First-principles data

* rhombohedral magnesium cyanamide (01-12)/rhombohedral alumina(01-12) junction: r2SCAN+rVV10 work of separation 0.942 J/m2, shortest interatomic distance across the interface 2.04 angstrom, interfacial dipole -0.664 eV
* tetragonal molybdenum dioxide (100)/cubic cobalt disilicide (110) junction, fit 2: r2SCAN+rVV10 work of separation 1.93 J/m2, shortest interatomic distance across the interface 1.68 angstrom, work function difference (MoO2 minus CoSi2) 1.31 eV
* rhombohedral indium monoselenide (0001)/orthorhombic barium iodide (001) junction: r2SCAN+rVV10 work of separation 0.207 J/m2, shortest interatomic distance across the interface 3.56 angstrom, interfacial dipole -0.161 eV
* C2/m NbSb2(001) on Cc Cu2GeS3(010): r2SCAN+rVV10 (remark: this method failed a lab check: work of separation) work of separation 2.34 J/m2
* orthorhombic calcium sulfate (100)/rhombohedral KPrO2(0001) junction: r2SCAN+rVV10 work of separation 0.304 J/m2, shortest interatomic distance across the interface 2.88 angstrom, interfacial dipole 0.167 eV
* I4/mmm Pt2Si(100) on Fdd2 Ba3P4(110): r2SCAN+rVV10 (remark: this method failed a lab check: work of separation) work of separation 1.63 J/m2
* hexagonal lutetium(10-11)/orthorhombic Ag2GeS3(100) junction: r2SCAN+rVV10 (remark: this method failed a lab check: work of separation) work of separation 3.44 J/m2
* Cmcm TiSi2(010) on R-3m Ge4As2Te7(0001), fit 2: r2SCAN+rVV10 (remark: this method failed a lab check: work of separation) work of separation 1.27 J/m2